Calculations on Ce2Co2PbGeH2 in P4mm with SevenNet-l3i5 (machine-learned potential) yield a lowest optical phonon at the zone centre (negative if imaginary) of 47.02 cm⁻¹.